Formula, Symmetry, Method, Result
HfZr2SiC4, #156, AM05, calculated smallest direct gap 1.182 eV
Pb2Hg5SeTe6, #160, DFT-PBEsol, volume 28 Å³/atom